Simulation summary

InLiO [P4/mmm, no. 123] by LDA => near-Fermi-level density of states (DOS, window half-width ≈ 0.2 eV) 0.146 states/eV per atom
Sn6PAs3 [R-3m] by PBEsol (remark: doubtful) => near-Fermi-level density of states (DOS, window half-width ≈ 0.2 eV) 0.278 states/eV per atom
RbCu4Te3 [P4/mmm, no. 123] by r2SCAN => near-Fermi-level density of states (DOS, window half-width ≈ 0.2 eV) 0.324 states/eV per atom
AuNiPdSn [P3m1] by PBE (remark: doubtful) => near-Fermi-level density of states (DOS, window half-width ≈ 0.2 eV) 0.566 states/eV per atom
SnGe5 [P3m1] by TPSS => near-Fermi-level density of states (DOS, window half-width ≈ 0.2 eV) 0.056 states/eV per atom
CoNiGeSi [Pmn21], +1.2% uniaxial strain along [010] by LDA => near-Fermi-level density of states (DOS, window half-width ≈ 0.2 eV) 0.360 states/eV per atom, energy relative to the unstrained structure 0.641 meV/atom, uniaxial stress (+ tensile, − compressive) 1.227 GPa
NbWO5 [I4mm, no. 107] by PBEsol => near-Fermi-level density of states (DOS, window half-width ≈ 0.2 eV) 0.273 states/eV per atom
Si3C [P-4m2, no. 115] by r2SCAN+rVV10 => near-Fermi-level density of states (DOS, window half-width ≈ 0.2 eV) 0.076 states/eV per atom
Ag2CoSn [Fm-3m, no. 225] by LDA (remark: doubtful) => near-Fermi-level density of states (DOS, window half-width ≈ 0.2 eV) 1.035 states/eV per atom, average Fermi velocity 3.115 10⁵ m/s, spin polarization around the Fermi energy -56.42 %
HfTaSi2 [Pmmm] by LAK => near-Fermi-level density of states (DOS, window half-width ≈ 0.2 eV) 0.450 states/eV per atom, average Fermi velocity 6.460 10⁵ m/s
TiPtIr2Si4 [Pm, no. 6], +3% uniaxial strain along [001] by PBEsol => near-Fermi-level density of states (DOS, window half-width ≈ 0.2 eV) 0.457 states/eV per atom, energy relative to the unstrained structure 6.206 meV/atom, uniaxial stress (+ tensile, − compressive) 4.242 GPa
AgCd [P4/mmm] by RPBE => near-Fermi-level density of states (DOS, window half-width ≈ 0.2 eV) 0.277 states/eV per atom, average Fermi velocity 13.98 10⁵ m/s